DFT results

Task: estimate the optB88-vdW result for CoPd2 (Pnma).
Answer: net spin moment 0.85 μB per atom

Task: estimate the LDA result for TlNO₂ (thallium nitrite) (P3₁21).
Answer: theoretical Eg (direct) 1.626 eV

Task: estimate the r2SCAN result for HfNb₃Si₂Ge₂ (Pm) (under +1.2% shear between [001] and [010]).
Answer: average nearest-neighbor distance 2.543 angstrom, shortest Hf–neighbor distance in the first coordination shell 2.634 angstrom and maximum first-shell Hf–neighbour separation r_max 2.772 angstrom

Q: What does rev-vdW-DF2 give for AlInCl₆ (C2/c)?
A: The formation enthalpy is -1.48 eV/atom.

Q: What does PBEsol+DMFT give for Sc₂MnFeIr₂Al₂ (P4̄m2)?
A: The maximum dynamically screened moment of a d shell in the paramagnetic state is 3.088 μ_B and the max. d-shell μ_inst is 3.317 μ_B.

Q: What does SevenNet-l3i5 (machine-learned potential) give for Zr₃Pd₃Al₂Ga (Ama2) (remark: doubtful: it relaxed to a cell whose proportions differ from the given one's by over 8%)?
A: The formation enthalpy is -0.78 eV/atom.

Q: What does TM give for Sc₄RuCu₂Zn (R3̄m) (same cell size and shape as Sc₄RuPd₂Zn)?
A: The theoretical bandgap is 0.00 eV.

Task: estimate the rev-vdW-DF2 result for Sb2Ga2S3Te3 (R3m).
Answer: formation enthalpy -0.28 eV/atom